Simulation summary

Zn4InGaO7 in P6_3/mmc, No. 194, (0001)-plane biaxial strain: +2.4% by hybrid DFT (HSE06) -> calculated band gap 2.72 eV; vs expt.: Zn4InGaO7 (amorphous): optical gap 2.85 eV (298 K, nominal target composition, film Zn content differs, Tauc plot)
YRu2GeSi in I4mm, No. 107 by rMS-RPBEl -> enthalpy of formation -0.80 eV/atom
zincblende copper(II) oxide, uniaxial strain ε = -2.4% along [110] by MACE-MPA-0 (machine-learned potential) -> softest optical mode frequency at q = 0 (negative if unstable) 287.3 1/cm
BeMgCd2Te4 in Cm by DFT (PBEsol) -> electron effective mass 0.12 mₑ